Calculated properties

Task: estimate the r2SCAN result for the (10-11) surface of Ta2Mo5 (space group R-3m) (3.8 Å film).
Answer: calculated band gap 0.00 eV

Task: estimate the r²SCAN+D3(BJ) result for an arsenic atom occupying a selenium lattice site (As_{Se}) (site 4 of 4) in Mo2NbSe8V (space group P-6m2) (site fraction 1/24).
Answer: largest spin moment on one atom 1.137 μB

Task: estimate the optB86b-vdW result for a bismuth atom occupying a tellurium lattice site (Bi_{Te}) in Au3NbTe4 (space group P-43m) (site fraction 1/16).
Answer: calculated widest gap near the Fermi level 0.827 eV and calculated gap between filled and empty levels 0.000 eV

Q: What does HISS give for a neutral selenium monovacancy (V_{Se}) in a sheet of SbSe2 (48 atoms/cell) (remark: doubtful: this k-mesh is coarse for a metal)?
A: The work function is 5.54 eV.

Task: estimate the SevenNet-0 (machine-learned potential) result for Sn substituting for Co in Heusler FeCo2Ge (space group Fm-3m) (1 in 16).
Answer: substitution energy 2.92 eV

Q: What does LDA give for a neutral Ti interstitial in Ti4As3 (space group I-43d) (28-atom cell, As-rich) (remark: doubtful: it includes the strain energy of another functional's geometry)?
A: The defect formation energy is 3.94 eV.

Task: estimate the HSE06 result for a palladium atom occupying a cobalt lattice site (Pd_{Co}) in full-Heusler Co2HfSn (site fraction 1/16).
Answer: density of states within about 0.4 eV of the Fermi level 0.136 states/eV per atom, spin polarisation near the Fermi level 41.49 %, net spin moment of the cell 17.01 μB and largest spin moment on one atom 1.498 μB

Task: estimate the r2SCAN result for a neutral platinum monovacancy (V_{Pt}) (next to 6 In, 4 Pd and 2 Pt) in InPdPt (space group C2/m) (36 atoms/cell).
Answer: mean outward shift of the defect site's first shell of neighbours -0.026 Å and largest shift of a host atom 0.068 Å